Formula	Space group	Case	Functional	Remark	Result
titanium disilicide (TiSi2)	No. 70	neutral Ti vacancy defect, μ_Ti taken from the elemental phase	RPBE on rescaled r²SCAN geometries	not checked against measurements	defect formation enthalpy ΔH_f 3.8 eV
bare AlN(10-10) surface	-	surface Al atom (bonded to 3 N, and to F of the adsorbate; 0.1 Å above the adsorbate-free surface's top heavy atom; one of 2 alike) beside reacted NF3 (split into N (on N) and 3 × F (on Al)), surface concentration Γ = 1.08 nm⁻²	PBEsol ΔSCF on r²SCAN+rVV10 geometries	its lab check passed, but had no case like this; other products may be lower	Al 2p3/2 core-level shift with respect to the substrate line 0.60 eV